First-principles data

[r2SCAN] MgHg3S2Se2 (R3m), +2% biaxial strain in the (0001) plane, other dimensions held: reflectivity R(λ = 589 nm) = 25.12 %, refractive index n (λ = 589 nm) = 2.853, imaginary part of the refractive index at 589 nm = 0.628, refractive index n (λ = 193 nm) = 2.207, imaginary part of the refractive index at 193 nm = 1.513
[r2SCAN] Zr4NbGa3 (I4/mmm): reflectivity R(λ = 589 nm) = 58.58 %, refractive index n (λ = 589 nm) = 4.237, imaginary part of the refractive index at 589 nm = 3.673, refractive index n (λ = 193 nm) = 1.224, imaginary part of the refractive index at 193 nm = 2.280
[PBEsol] La4NbZrO10 (Amm2): reflectivity R(λ = 589 nm) = 11.20 %, refractive index n (λ = 589 nm) = 1.987, imaginary part of the refractive index at 589 nm = 0.169, refractive index n (λ = 193 nm) = 2.172, imaginary part of the refractive index at 193 nm = 1.157
[r2SCAN+D3(BJ)] ZrSeTe (P63mc): reflectivity R(λ = 589 nm) = 36.49 %, refractive index n (λ = 589 nm) = 2.240, imaginary part of the refractive index at 589 nm = 1.900, refractive index n (λ = 193 nm) = 1.520, imaginary part of the refractive index at 193 nm = 1.673
[BEEF-vdW] NaCl-type zinc sulfide, -2.4% biaxial strain in the (001) plane: reflectivity R(λ = 589 nm) = 30.90 %, refractive index n (λ = 589 nm) = 3.503, imaginary part of the refractive index at 589 nm = 0.030, refractive index n (λ = 193 nm) = 1.591, imaginary part of the refractive index at 193 nm = 2.274; vs measured: unstrained ZnS (cubic, F-43m): refractive index 2.4 (at 632 nm, 298 K)
[OFR2] Cu5Al2 (I4/mmm), at 2.5 GPa: reflectivity R(λ = 589 nm) = 63.43 %, refractive index n (λ = 589 nm) = 1.382, imaginary part of the refractive index at 589 nm = 3.073, refractive index n (λ = 193 nm) = 1.278, imaginary part of the refractive index at 193 nm = 1.956
[r2SCAN] Sn (Cmcm) (remark: doubtful: it relaxed to a cell whose proportions differ from the given one's by over 8%): reflectivity R(λ = 589 nm) = 90.67 %, refractive index n (λ = 589 nm) = 0.880, imaginary part of the refractive index at 589 nm = 5.846, refractive index n (λ = 193 nm) = 0.506, imaginary part of the refractive index at 193 nm = 2.147; vs measured: Sn (I41/amd): refractive index 1.5 (at 589.3 nm)
[OFR2] Pt5GaAs (P4/mmm): reflectivity R(λ = 589 nm) = 64.99 %, refractive index n (λ = 589 nm) = 3.922, imaginary part of the refractive index at 589 nm = 4.537, refractive index n (λ = 193 nm) = 1.993, imaginary part of the refractive index at 193 nm = 1.995